DFT results

With HSE06, we obtain for a two-dimensional structure of SnHfSe3 [P21/m] (2 layers thick) a calculated minimum vertical band gap of 0.733 eV.

Calculations on the (311) surface of BaB6 [Pm-3m] (3.8 Å film) with HSE06 yield a calculated minimum vertical band gap of 0.502 eV.

With LDA, we obtain for the (010) surface plane of Al6PAs5 [Cm] (t_film = 12.0 Å) a calculated minimum vertical band gap of 1.467 eV.

Calculations on Ra2PdO3 [Immm] with HSE06 yield a calculated minimum vertical band gap of 2.029 eV.

Calculations on stannite-type CuZn2InS4 with r2SCAN yield a calculated minimum vertical band gap of 1.194 eV.

Calculations on the (100) surface plane of Cd2Zn3S5 [C2] (t_film = 4.4 Å) with HISS yield a calculated minimum vertical band gap of 2.891 eV.

With N12, we obtain for a two-dimensional structure of In2HfSe3 [P21/m] (1-layer slab) a calculated minimum vertical band gap of 0.617 eV.

With HSE12s, we obtain for a two-dimensional structure of Te2As2S [R-3m] (3 layers thick) a calculated minimum vertical band gap of 1.233 eV and a m_h* (harmonic average over directions) of 0.860 m_e.

With HSE06@PBE, we obtain for In3Ga2P5 [C2] a calculated minimum vertical band gap of 1.714 eV.

With LDA, we obtain for the (100) surface of Mg2CdZn2Te5 [I-4m2] (8.9 Å film) a calculated minimum vertical band gap of 1.671 eV.

With HSE06+D3, we obtain for a two-dimensional structure of NbS2Br2 [C2/m] (1-layer slab) a calculated minimum vertical band gap of 2.717 eV.

With PBEsol, we obtain for the (100) surface plane of Mg2ZnS2Se [Cmc21] (t_film = 17.9 Å) a calculated minimum vertical band gap of 2.700 eV.

With HISS+SOC, we obtain for the (110) surface of SrPbSe2 [P4/mmm] (12.3 Å film) a calculated minimum vertical band gap of 1.163 eV.

Calculations on the (100) surface plane of strontium selenite (SrSeO3) [Pnma] (t_film = 6.2 Å) with TM (remark: doubtful: the run may have ended in a false, metastable or unconverged electronic or spin state) yield a calculated minimum vertical band gap of 3.610 eV.

Calculations on diindium tritelluride (In2Te3) [C2/m] with HISS yield a calculated minimum vertical band gap of 1.663 eV. When In2Te3 (F-43m) is measured, the smallest direct gap is 1.14 eV (298 K).

With r2SCAN+D4, we obtain for the (100) surface plane of Cu2SiSe3 [Cmc21] (t_film = 11.5 Å) a calculated minimum vertical band gap of 1.391 eV.